Q: What does r²SCAN give for orthorhombic As2 Ga2 K2 O7 (space group Imm2)?
A: The average net Bader charge per K atom is 0.89 e, the average net Bader charge per Ga atom is 1.94 e, the average net Bader charge per As atom is 1.73 e and the average net Bader charge per O atom is -1.30 e.

Task: estimate the r²SCAN shifted to the HSE06 gap result for rhombohedral In1 O3 Sb1 (space group R3m).
Answer: refractive index n (λ → ∞) 2.01, clamped-ion dielectric permittivity ε(∞) 4.03, RI at 589 nm 2.06, long-wavelength Δn 0.037, birefringence at 589 nm 0.047 and Abbe coefficient 26

Task: estimate the r²SCAN+U shifted to the HSE06 gap result for Sr3Cr2O8 (space group C2).
Answer: refractive index at 589 nm for light polarized at 5° to a 2.14, real part of the refractive index for E ∥ b at 589 nm 2.25 and refractive index at 589 nm for light polarized nearly perpendicular to the ab plane 2.28

Q: What does r²SCAN+rVV10 give for orthorhombic La2 Se5 Sn1 Zn1 (space group Cmc2_1)?
A: The ΔE(VB1–VB2) is 0.38 eV.

Task: estimate the r²SCAN result for orthorhombic Ag5 Sb1 Se4 (space group Cmc2_1).
Answer: zz component of the Sb electric-field-gradient tensor in its principal axis system -23.0 ×10²¹ V/m², EFG asymmetry parameter η at the Sb site 0.20, Sb quadrupolar coupling constant CQ (absolute value) 302 MHz and position of the highest-frequency peak in the antimony NQR spectrum 89.7 MHz

Q: What does r²SCAN give for MAX-phase Zr2InN?
A: The free-carrier plasma energy without interband screening is 3.73 eV, the smallest eigenvalue of the unscreened plasma frequency tensor is 3.61 eV, the lowest plasmon energy is 14.53 eV, the total solar absorptance of an opaque surface is 45 %, the fraction of daylight transmitted by a 10-nm-thick film is 19 % and the bandwidth of hyperbolic dispersion is 0.00 eV.

Q: What does r²SCAN give for Mg6ZnIn2 (space group P-62m)?
A: The E_form is -0.1 eV atom⁻¹.

Task: estimate the r²SCAN+rVV10 result for orthorhombic Ag1 Ba1 Cl5 Cs2 (space group Cmc2_1).
Answer: dNN(Ag–Cl) 2.51 angstrom, dNN(Ba–Cl) 2.99 angstrom and dNN(Cs–Cl) 3.39 angstrom

Task: estimate the r²SCAN result for orthorhombic Al8 La3 Mg3 (space group Immm).
Answer: color coordinate L* 82, colour parameter a* 0.00, b* value -2 and C* value in CIELAB color space 2

Q: What does r²SCAN+rVV10 give for tetragonal Br4 Cl2 Fr2 Nb1 (space group I4/mmm)?
A: The average volume of francium atoms by Bader partitioning is 40.6 Å3, the average volume of niobium atoms by Bader partitioning is 12.9 Å3, the average volume of bromine atoms by Bader partitioning is 37.0 Å3 and the average volume of chlorine atoms by Bader partitioning is 31.9 Å3.

Q: What does HSE give for monoclinic Co3 Fe1 O12 Sr6 (space group C2) (remark: In HSE06's run a moment on Co fell from 1.80 to 0.01 μB. In many like cases that we examined, a state that kept its moment lay lower in HSE06, so this gap may be a higher state's, and far off)?
A: The calculated Eg (direct) is 2.74 eV.

Q: What does r²SCAN+rVV10 give for AgAuTeSe3 (space group P21/m)?
A: The Ag 4d orbital occupancy per atom is 9.8, the occupied Ag 4d band center relative to the Fermi level is -4.06 eV, the Au 5d orbital occupancy per atom is 9.4, the occupied Au 5d band center relative to the Fermi level is -5.10 eV, the Te 5s orbital occupancy per atom is 1.9 and the occupied Te 5s band center relative to the Fermi level is -11.56 eV.

Q: What does r²SCAN give for orthorhombic C1 F1 N2 Y1 (space group Cmcm)?
A: The DOS effective mass md* of the conduction band is 0.61 m_0, the conduction band effective density of states Nc at 300 K is 1.2e+19 cm⁻³, the energy separation to the next conduction band is 1.00 eV, the valence-band hole effective mass is 0.95 m_0, the effective hole mass for density of states calculations is 1.2 m_0 and the effective density of states at the valence band edge at 300 K is 3.2e+19 cm⁻³.

Q: What does r²SCAN give for cubic Co8 Y3 (space group Im-3m)?
A: The spontaneous magnetization is 0.82 T and the spin polarisation at the Fermi level is -28 %.

Q: What does r²SCAN give for Pd3CuAu4 (space group C2/m)?
A: The abs. cross section per particle volume (small sphere in water, 400–700 nm) is 20 μm²/μm³ and the abs. cross section per particle volume (small sphere in water, 700–1350 nm) is 5.4 μm²/μm³.

Q: What does r²SCAN give for orthorhombic Pd1 Y1 (space group Cmcm)?
A: The real part of the dielectric constant at a wavelength of 633 nm is -2.9 and the ε2 at 633 nm is 15.

Q: What does r²SCAN give for orthorhombic Nb2 W1 (space group Fmmm)?
A: The bandwidth of hyperbolic dispersion is 0.00 eV and the mean imaginary part of the interband dielectric function from 800 to 2500 nm is 29.

Q: What does r²SCAN give for orthorhombic Ag1 Au3 Ba4 (space group Pmm2) (remark: metallic, and in good metals electrons carry most of the heat)?
A: The bulk-to-shear modulus ratio is 2.43, the vl is 2.50 km/s, the transverse speed of sound is 1.29 km/s, the average acoustic velocity is 1.44 km/s, the θ_Debye is 132 K and the glass limit of κ_lat is 0.27 W/m·K.

Q: What does r²SCAN give for V3Cr2 (space group I4/mmm)?
A: The mean imaginary part of the interband dielectric function from 800 to 2500 nm is 19.

Task: estimate the r²SCAN result for orthorhombic La1 Pd5 Si2 (space group Immm).
Answer: E_form -0.8 eV atom⁻¹

Task: estimate the r²SCAN result for tetragonal In1 La2 Si2 (space group P4/mbm).
Answer: shear modulus μ 36.5 GPa, Young's modulus (Y) 91.5 GPa, Poisson's ratio 0.25, density 5.82 g/cm3, bulk modulus under hydrostatic loading 59.2 GPa and universal anisotropy index (5G_V/GR + KV/KR − 6) 1.6

Task: estimate the r²SCAN+rVV10 result for monoclinic B1 F13 Sn5 (space group P2_1/c).
Answer: effective hole mass for density of states calculations 13 m_0, effective density of states at the valence band edge at 300 K 1.2e+21 cm⁻³ and ΔE(VB1–VB2) 0.00 eV

Q: What does r²SCAN give for ZnUO4 (space group Cmmm)?
A: The O 2p orbital occupancy per atom is 4.7 and the mean energy of the filled oxygen 2p states measured from the valence band edge is -2.46 eV.

Q: What does r²SCAN give for η-Nb3Fe3N (space group Fd-3m)?
A: The average volume of niobium atoms by Bader partitioning is 14.5 Å3, the average volume of iron atoms by Bader partitioning is 13.4 Å3 and the average volume of nitrogen atoms by Bader partitioning is 9.8 Å3.